Calculated properties

r2SCAN+rVV10 run on SrZn₇O₈ (space group P3m1, #156) finished: CBM effective mass = 0.21 m_e
DFT (LDA) run on KO (space group Cmce), +1.5% uniaxial strain along [100], other dimensions held finished: CBM effective mass = 0.95 m_e
GLLB-SC run on HfZrTi₂O₈ (space group Cm, #8), -0.8% biaxial strain in the (001) plane finished: CBM effective mass = 1.22 m_e
DFT-r2SCAN run on Ag₂YGaGeO₆ (space group C2, #5), at 6 GPa finished: CBM effective mass = 0.46 m_e
DFT-r2SCAN run on K2BaIrO4 (space group I-4m2) finished: CBM effective mass = 2.74 m_e
optB86b-vdW run on LiLuPdGe (space group F4̄3m, #216) finished: CBM effective mass = 0.31 m_e
DFT-r2SCAN run on InAlSbAs (space group P3m1, #156) finished: CBM effective mass = 0.05 m_e
DFT-r2SCAN run on CsTaBr₆ (space group C2/m, #12) (remark: doubtful) finished: CBM effective mass = 1.46 m_e
rev-vdW-DF2 run on beta-TeO₂, at 8 GPa finished: CBM effective mass = 0.50 m_e
DFT-HSE06 run on Cu₂AgInTiSe₄ (space group P4̄2m, #111) finished: CBM effective mass = 0.90 m_e
DFT-r2SCAN run on PbCd₂Te₃ (space group P3m1, #156) finished: CBM effective mass = 0.59 m_e
OFR2 run on CaGeAs₂ (space group I4̄2d, #122) finished: CBM effective mass = 0.43 m_e
DFT-PBEsol run on Sr2AsCl (space group R-3m) finished: CBM effective mass = 0.43 m_e
r2SCAN+D3(BJ) run on N (space group C2/m, #12), at 1 GPa finished: CBM effective mass = 1.74 m_e
DFT-PBEsol run on Mg₅ZnSe₃Te₃ (space group P3m1, #156), -0.75% biaxial strain in the (11-20) plane finished: CBM effective mass = 0.17 m_e
DFT-r2SCAN run on YNbO₄ (space group P4̄m2, #115) (remark: doubtful) finished: CBM effective mass = 0.69 m_e
GLLB-SC run on ordered Zr₀.₅Ti₀.₅S₂ (space group I4̄, #82) finished: CBM effective mass = 1.18 m_e
DFT-r2SCAN run on Pb₂FeH₆ (space group Fm3̄m, #225) finished: CBM effective mass = 0.70 m_e
AK13 run on Cu₂AuInTiSe₄ (space group P4̄2m, #111) (remark: doubtful) finished: CBM effective mass = 1.82 m_e
DFT-PBEsol run on ordered In₀.₅Al₀.₅Se (space group I4̄2d, #122), at 0.5 GPa finished: CBM effective mass = 0.30 m_e
GLLB-SC run on rhombohedral In₂O₃, +0.75% shear strain between [0001] and [1-100] (remark: doubtful: the differences between the cells may be largely numerical noise or rounding) finished: CBM effective mass = 0.23 m_e [experiment: unstrained In2O3 (Ia-3): electron mass 0.3 m_e (crystalline)]
DFT-PBEsol run on Cu₂PbSnSeTe₃ (space group Ama2, #40), on the lattice of Cu2CdSnSeTe3 finished: CBM effective mass = 0.23 m_e
LAK run on AgInSe₂ (space group P4₂/m, #84), -1% uniaxial strain along [100] finished: CBM effective mass = 0.42 m_e
DFT-r2SCAN run on Al₄GaNP₄ (space group Imm2, #44), +2% uniaxial strain along [001], other dimensions held finished: CBM effective mass = 0.23 m_e